DFT results

tantalum germanide TaGe in I41md, #109 | DFT (PBE) | volumetric mass density 11.63 g/cm^3 | mean nearest-neighbour (NN) spacing 2.626 Å | lattice parameter along the a axis 3.477 Å | c lattice constant 11.98 Å | average distance from the Ge site to its 6 nearest neighbors 2.652 Å
lithium manganese vanadium oxide Li2MnV3O8 in R-3m, #166, at 2 GPa | DFT (PBE) | volumetric mass density 4.162 g/cm^3 | mean nearest-neighbour (NN) spacing 1.948 Å | shortest V–X distance (X any atom) 1.972 Å
Sb2PAs in P-4m2 | DFT (PBE) | volumetric mass density 4.904 g/cm^3 | mean nearest-neighbour (NN) spacing 2.713 Å | lattice parameter along the a axis 3.935 Å | c lattice constant 7.641 Å | average distance from the Sb site to its 4 nearest neighbors 2.743 Å
AlAs in P63/mmc | rev-vdW-DF2 | volumetric mass density 3.115 g/cm^3 | mean nearest-neighbour (NN) spacing 2.364 Å | lattice parameter along the a axis 4.095 Å | c lattice constant 7.481 Å | average distance from the Al site to its 3 nearest neighbors 2.364 Å [experiment: AlAs (zincblende, F-43m): density 3.76 g/cm³]